Q: What does ωB97X-D3(BJ) give for the transition state of the gas-phase abstraction Ir(Me-amd)(CO)2 + Cl → Ir(CH3NC(CH3)NCH2)(CO)2 + HCl (doublet path; Me-amd: N,N'-dimethylacetamidinate)?
A: The C-H distance (breaking bond) is 1.20 Å, the C-H Mayer bond order (breaking bond) is 0.71, the Cl-H distance (forming bond) is 1.85 Å and the Cl-H Mayer bond order (forming bond) is 0.29.

Task: estimate the rev-vdW-DF2 result for an ordered monolayer of the thiol C6HF5S (R-SH → RS* + ½ H2, R = pentafluorophenyl) on unmodified copper (100) (surface density 2.63 molecules per nm², 1 in each cell) (remark: not checked against measurements; without the metal adatoms that real thiolates bind).
Answer: reaction energy per molecule (from the uncoated surface and the gas, negative if favourable) -1.62 eV and reaction energy per area (from the uncoated surface and the gas, negative if favourable) -4.3 eV/nm²

Task: estimate the r2SCAN-D4//ωB97X-D3(BJ) result for the reactant complex of the gas-phase protolysis Ir(OH)3F3 + H2O → Ir(OH)4F2 + HF (quartet) (remark: not checked against measurements; strong spin-orbit coupling is left out).
Answer: enthalpy at 298 K relative to the separated reactants -47.4 kJ/mol

Task: estimate the r2SCAN meta-GGA result for an N vacancy with added H near the interface of Al2O3 on GaN(0001) (0.9 Å into the GaN from interface 2, the N face, (000-1), of GaN against Al2O3) (remark: one site in one model; the passivant doesn't stay bonded at the defect; an unsure charge correction; the same calculation in HSE06 missed its lab check).
Answer: transition level above valence band of GaN (+4/+2) 0.18 eV and transition level above valence band of GaN (+2/0) 2.06 eV

Q: What does rev-vdW-DF2 give for the band of the Si-O stretch of OH bonded to Si (mixed with the motion of the slab's own bonds; one mode per cell) at the reacting site before the step O-HfBr3* + H2S → O-HfBr2(SH)* + HBr (earlier: HfBr4 binds at O-H and loses Br as HBr) on (101) surface of α-cristobalite SiO$_2$ with 4.9 Q³ silanols/nm² (computational cell 1.6 nm² in area) (remark: not checked against measurements)?
A: The infrared intensity (per cell, field normal to the surface) is 5.1 km/mol.

Q: What does r2SCAN on HSE06 geometries give for a defect pair of hafnium replacing aluminum and hydrogen in an interstitial position in w-AlN (charge -1, spin 1/2, about C1 symmetry, nucleus: Al with 4 N at 1.87 to 1.92 Å, 2.97 Å from the atom with the most spin) (remark: the isotropic part lacks core polarization)?
A: The isotropic ²⁷Al hyperfine coupling a is 12.8 MHz and the axial ²⁷Al hyperfine coupling b (A∥ = a + 2b) is 7.91 MHz.

Q: What does B3LYP-D4/C-PCM give for the aqueous cleavage of the Si-Si bond of SiF2-Si on an edge of a ten-atom cage cut from silicon and capped with H, as on a (100) face (a cluster model of silicon) by water (helped by NH3) (3 further explicit waters, etchant at 1 mol/L, associative path) (remark: this method missed its lab check)?
A: The Gibbs energy rise at 25 °C (between the two points that set ωB97M-V's barrier) is 43.1 kJ/mol.

Task: estimate the ωB97M-V//ωB97X-D3(BJ) result for the gas-phase protolysis Ga(CH3)2F + HF → Ga(CH3)F2 + CH4.
Answer: reaction enthalpy at 298 K -99.0 kJ/mol, Gibbs energy of reaction at 100 °C and 1 bar -95.0 kJ/mol, Gibbs energy of reaction at 200 °C and 1 bar -94.0 kJ/mol, Gibbs energy of reaction at 300 °C and 1 bar -92.9 kJ/mol and Gibbs energy of reaction at 400 °C and 1 bar -91.6 kJ/mol

Q: What does DD-RSH-CAM give for Sn on Te's site in rhombohedral Bi2Te3 (space group R-3m) (on the 6c site with 3 Bi + 2 Te neighbours at a mean 3.36 Å) (remark: this charge state isn't settled)?
A: The distance from the Sn atom to its nearest neighbour, Te (charge +4) is 2.85 Å, the displacement of the Sn atom from the lattice site (charge +4) is 1.88 Å, the distance from the Sn atom to its nearest neighbour, Te (charge +3) is 2.94 Å, the displacement of the Sn atom from the lattice site (charge +3) is 1.17 Å, the distance from the Sn atom to its nearest neighbour, Te (charge +2) is 2.94 Å and the displacement of the Sn atom from the lattice site (charge +2) is 1.04 Å.

Q: What does RPBE//r2SCAN+rVV10 give for the reaction 1/2 Cl2(g) → Cl(surface) on initially bare Si$_{0.5}$Ge$_{0.5}$(100)-p(2×2) with buckled dimers after adsorption of 1.6 Cl per nm² (periodic surface cell, 1.23 nm² in area) (remark: r2SCAN+rVV10 missed its lab check on metals; one random arrangement of the alloy)?
A: The mean reaction energy (from zero up to this coverage) is -2.10 eV.

Q: What does ωB97M-V//ωB97X-D3(BJ) give for the vapor-phase conversion of In(CH$_3$)$_3$ to In((CH$_3$)$_3$CNH)(CH$_3$)$_2$ by protonolysis with (CH$_3$)$_3$CNH$_2$ (byproduct CH$_4$)?
A: The reaction enthalpy at 298 K is -46.2 kJ/mol, the Gibbs energy of reaction at 100 °C and 1 bar is -30.9 kJ/mol, the Gibbs energy of reaction at 200 °C and 1 bar is -26.5 kJ/mol, the Gibbs energy of reaction at 300 °C and 1 bar is -22.0 kJ/mol and the Gibbs energy of reaction at 400 °C and 1 bar is -17.5 kJ/mol.

Q: What does r2SCAN meta-GGA give for an O atom (neighbours Ga at 1.75 Å (which has 4 O), Ga at 1.82 Å (3 O); 2.9 Å from the defect) at an O vacancy holding one H (charge -1; as H on metal; the missing O was bonded to 3 Ga; nearest metals Ga at 1.9 Å, Ga at 1.9 Å, Ga at 2.0 Å, Ga at 2.6 Å and Ga at 3.2 Å) in amorphous Ga2O3 (remark: not checked against measurements; a learned potential made the glass; metals trap two of the electrons; without the cell's charged background, about 0.2 eV higher per unit of positive charge; with the core hole its sign may differ)?
A: The initial-state O 1s binding-energy shift (relative to its element's mean in the defect-free film) is -0.72 eV and the initial-state O 1s binding-energy shift (relative to the same atom without the defect) is -0.98 eV.

Q: What does r2SCAN+rVV10 give for the etch step CF4(g) → CF3 (near the surface, with no covalent bond to it) + F (on 1 Ga) (CF4 breaking its C-F bond) on unpassivated GaP(110) surface (periodic surface cell, 1.25 nm² in area) (remark: not checked against measurements; a spin crossing wasn't calculated; its electronic state is in doubt)?
A: The reverse barrier is 0.25 eV.

Q: What does CCSD(T)//ωB97X-D3(BJ) give for the gas-phase ion-pair formation e⁻ + La(NH2)(NMe2)2 → La(NH2)(NMe2)⁺ + NMe2⁻ + e⁻ (remark: not checked against measurements)?
A: The thermochemical threshold energy at 0 K is 7.70 eV.

Q: What does HSE06 ΔSCF give for an Al atom (bonded to 4 O at 1.73 to 1.79 Å; 2.3 Å from the defect's centre; 3.4 Å into the amorphous Al2O3 from the interface) at an O vacancy with added H (charge +3; 3.4 Å into the amorphous Al2O3 from the interface) in a stack of amorphous Al2O3 on amorphous InGaZnO4 (remark: atoms' shifts narrowly missed their lab check; one small model of the interface; includes a wider rearrangement of the stack; atoms move off their sites; the passivant doesn't stay bonded at the defect; the frozen core made Al's shifts 12% off in test molecules)?
A: The core-level Al 2p binding-energy shift (relative to the mean line inside the amorphous Al2O3 without the defect) is 0.34 eV.

Task: estimate the r2SCAN meta-GGA result for a Ga atom (bonded to 4 O; 3.57 Å from the defect) at an O vacancy holding one H (charge +1; as H on metal; the missing O was bonded to 3 Ga; nearest metals Ga at 1.8 Å, Ga at 1.9 Å, Ga at 2.2 Å, Ga at 3.6 Å and Ga at 3.8 Å) in amorphous indium-gallium oxide (1:5 In:Ga) (remark: such values missed their lab check; a learned potential made the glass).
Answer: quadrupole coupling C_Q of ⁷¹Ga 17.4 MHz and field-gradient asymmetry η 0.78

Q: What does HSE06 hybrid DFT give for a defect pair of a boron antisite on the nitrogen site and a nitrogen antisite on the boron site in h-BN (at the measured lattice, charge -1, spin 1/2, about C1 symmetry, nucleus: B with 3 N at 1.38 to 1.45 Å, 2.49 Å from the atom with the most spin) (remark: this charge is never the stable one)?
A: The quadrupole coupling eQVzz/h of ¹¹B is 3.61 MHz, the field-gradient asymmetry η is 0.20, the net spin on the atom (in its Voronoi cell) is 0.035 electrons, the net s spin on the atom (in its PAW sphere) is 0.001 electrons and the net p spin on the atom (in its PAW sphere) is 0.020 electrons.

Task: estimate the PBEsol ΔSCF on HSE06 geometries result for an O atom (bonded to 1 Ga at 1.88 Å and 3 Zn at 2.02 to 2.17 Å; 5.0 Å from the defect's centre; 5.8 Å into the amorphous InGaZn4O7 from the other interface) at an O vacancy (charge 0; 5.5 Å into the amorphous InGaZn4O7 from the interface) in a stack of bilayer of a-HfO$_2$ on top of a-InGaZn$_4$O$_7$ (remark: atoms' shifts narrowly missed their lab check; one small model of the interface).
Answer: core-level O 1s binding-energy shift (relative to the mean line inside the amorphous InGaZn4O7 without the defect) 0.16 eV, initial-state part of the O 1s shift (relative to the mean line inside the amorphous InGaZn4O7 without the defect) 0.06 eV and final-state (screening) part of the O 1s shift (relative to the mean line inside the amorphous InGaZn4O7 without the defect) 0.10 eV

Task: estimate the r2SCAN ΔSCF on r2SCAN+rVV10 geometries result for a surface F atom (bonded to 2 Al; 0.1 Å below the adsorbate-free surface's top heavy atom) beside reacted HfCl4 (split into Cl3Hf (on F) and Cl (on Al)) on fluorinated α-phase Al$_2$O$_3$(1$\bar{1}$02) with terminal F at 8.2 nm⁻² and bridging F at 8.2 nm⁻² (at a coverage of 0.82/nm²) (remark: its lab check passed, but had no case like this; the surface is metastable, as it has a lower form; other products may be lower).
Answer: core-level F 1s binding energy (from the vacuum level of the adsorbate-free surface, calibrated to one measured line) 696.67 eV

Task: estimate the HSE06 hybrid DFT result for a SH-treated Si dangling bond (N3 back-bonded) near the Si$_3$N$_4$/GaN interface on the polar faces (1.0 Å inside the a-Si$_3$N$_4$ layer, measured from interface 2 with the N-face (000$\bar{1}$) of GaN) (remark: one site in one model; a metastable level; the glass itself may hold the carrier; a lower structure may be missing; the passivant also bonds to other atoms; the passivant doesn't stay bonded at the defect; the defect moves or rebonds away from this site; this method missed its lab check).
Answer: transition level above valence band of GaN (+3/+2) 0.52 eV

Task: estimate the r2SCAN+rVV10 result for GaN(10$\bar{1}$0) with one NH$_2$ on each top Ga and one H on each top N, after 1.0 NH$_2$ per nm² are replaced by F (periodic surface cell, 0.99 nm² in area).
Answer: mean Bader charge before the modification (surface Ga bonded to 1 F of the added atoms) 1.69 e, mean Bader charge after the modification (surface Ga bonded to 1 F of the added atoms) 1.78 e, mean length of the intact back bonds to N before the modification (surface Ga bonded to 1 F of the added atoms) 1.955 Å and mean length of the intact back bonds to N after the modification (surface Ga bonded to 1 F of the added atoms) 1.925 Å

Task: estimate the LAK on r2SCAN geometries result for an O atom (bonded to 2 In and 2 Zn; 3.29 Å from the defect) at interstitial H (charge -1; as H on metal; nearest metals Zn at 1.6 Å, In at 1.8 Å, Zn at 2.3 Å, Zn at 3.3 Å and In at 3.4 Å) in amorphous indium-zinc oxide (1:2 In:Zn) (remark: such values missed their lab check; a learned potential made the glass; usually not the lowest form at this charge).
Answer: quadrupole coupling C_Q of ¹⁷O -1.03 MHz

Q: What does PBE0-D3(BJ) on r2SCAN+rVV10 geometries give for the reaction Si-Si + CH3OH → Si-OCH3 + H-Si of one molecule with one Si-Si bond in amorphous hydrogenated silicon with 10 at.% hydrogen content (simulated as H$_{12}$Si$_{108}$) (for a typical Si–Si bond of 2.38 Å, with 4 Si neighbors on the attacked atom and 4 on the leaving atom, whose other bonds make angles of 96°, 110° and 131° with this bond) (remark: barely checked against measurements; a learned potential made the glass; other bonds change too; some cells of the glass have a lower form; probably about 0.2 eV too low, to judge by coupled cluster on molecules; the highest of 2 saddles)?
A: The transition-state energy (relative to the free gas and the empty glass) is 2.72 eV.

Task: estimate the HSE06 on r2SCAN geometries result for an O atom (bonded to 1 In and 2 Ga; 3.19 Å from the defect) at an O vacancy (charge 0; the missing O was bonded to 2 In and 1 Zn; nearest metals In at 1.8 Å, Zn at 2.0 Å, In at 2.1 Å, In at 3.5 Å and Ga at 3.5 Å) in amorphous In-Ga-Zn oxide (In:Ga:Zn = 4:2:3) (remark: such values missed their lab check; a learned potential made the glass).
Answer: quadrupole coupling C_Q of ¹⁷O 5.43 MHz

Task: estimate the r2SCAN ΔSCF on r2SCAN+rVV10 geometries result for a Cl atom (bonded to Hf of the surface; accepting 3 H bonds from O) of reacted HCl (split into Cl (on Hf) and H (on O)) on hydroxylated monoclinic HfO2(-111), with 2.3 terminal OH, 2.3 bridging OH and 2.3 H2O per nm² (coverage 0.76 per nm²) (remark: not checked against measurements; other products may be lower).
Answer: core-level Cl 2p3/2 binding-energy shift (relative to Cl bonded to H in gaseous HCl) -4.02 eV, initial-state part of the Cl 2p3/2 shift (relative to Cl bonded to H in gaseous HCl) -1.40 eV and final-state (screening) part of the Cl 2p3/2 shift (relative to Cl bonded to H in gaseous HCl) -2.62 eV

Task: estimate the LC-ωPBE-D3(BJ)/SMD//B3LYP-D4 result for the aqueous-phase reaction in which peroxyacetic acid oxidizes the Ge-Ge bond of the germanium model cluster Ge(GeH$_3$)(OH)F-GeH$_3$ (3 additional explicit water molecules, 1 M etchant, stepwise oxidation) (remark: this method missed its lab check; the change with temperature is unreliable; B3LYP-D4 and ωB97M-V disagree, so the saddle may be misplaced; ωB97M-V's barriers for Ge and SiGe are far above those from measured etch rates).
Answer: log10 of the Eyring rate per bond in s⁻¹ (80 °C, 1 mol/L of etchant) -7.6

Task: estimate the HSE06 on r2SCAN geometries result for an O atom (bonded to 4 In; 3.10 Å from the defect) at interstitial H (charge -1; as H on metal; nearest metals In at 1.7 Å, In at 2.0 Å, In at 3.1 Å, In at 3.5 Å and Ga at 3.7 Å) in amorphous mixed oxide of indium, gallium and zinc in the atomic proportions 10:1:1 (remark: such values missed their lab check; a learned potential made the glass; usually not the lowest form at this charge; the sign means little, as η is near 1).
Answer: quadrupole coupling C_Q of ¹⁷O 1.35 MHz

Q: What does r2SCAN+rVV10 give for the band of the antisymmetric C-H stretch of CH3 bonded to C (mixed with the antisymmetric C-H stretch of CH2 bonded to C and Zn; 3 modes per cell) at the reacting site before the step O-H* + O-ZnEt* → (O)2Zn* + C2H6 (earlier: ZnEt2 binds at O-H and loses Et as C2H6) on amorphous InGaZnO4 with 6.9 OH per nm² (1.2 nm² cell) (remark: such values missed their lab check in r2SCAN+rVV10; one small patch, and a learned potential made the glass)?
A: The harmonic wavenumber (intensity-weighted mean) is 3063 cm-1, the anharmonic wavenumber (Morse estimate) is 2930 cm-1 and the harmonic wavenumber with D in place of H is 2268 cm-1.

Q: What does ωB97X-D3(BJ) give for the abstraction AlH(CH$_3$)$_2$(g) + F(g) → AlH(CH$_2$)(CH$_3$)(g) + HF(g)?
A: The activation entropy at 298 K and 1 bar (from separated reactants, doublet path) is -128.1 J/(mol K) and the zero-point contribution to the activation enthalpy (from separated reactants, doublet path) is -3.6 kJ/mol.

Task: estimate the HSE06 on r2SCAN+rVV10 geometries result for the polar Pca2₁ phase of Hf$_{0.5}$Zr$_{0.5}$O$_2$ with 6.25 cat.% Ca and 12.5 cat.% Ta (unstressed, one Hf$_{13}$Zr$_{13}$Ta$_4$Ca$_2$O$_{64}$ SQS, +P to −P along the lowest unconstrained path located, 32 f.u. switched) (remark: not checked against measurements).
Answer: switching barrier 36.7 meV per formula unit

Q: What does HSE06 on r2SCAN geometries give for an In atom (neighbours O at 2.16, 2.20, 2.20, 2.20 and 2.21 Å; H at 1.90 Å; nearest metal In at 3.10 Å; 1.9 Å from the defect) at an O vacancy holding one H (charge +1; as H on metal; the missing O was bonded to 4 In; nearest metals In at 2.0 Å, In at 2.1 Å, In at 2.2 Å, In at 2.9 Å and In at 3.5 Å) in amorphous In2O3 (remark: such values missed their lab check, which had only other elements; a learned potential made the glass)?
A: The quadrupole coupling C_Q of ¹¹⁵In is 91 MHz and the field-gradient asymmetry η is 0.47.

Task: estimate the optB86b-vdW on r2SCAN geometries result for vacancy-mediated migration of manganese in RhAl (space group Pm$\bar{3}$m) (substitutional on the Al site, paired with an Al vacancy, chemical potentials limited by the elemental phases or spontaneous vacancy formation, competing compounds neglected) (remark: the same calculation in r2SCAN missed its lab check; diffusion in real samples may be far faster).
Answer: activation energy of diffusion with equilibrium vacancies (Rh-rich) 2.61 eV and activation energy of diffusion with equilibrium vacancies (Al-rich) 4.34 eV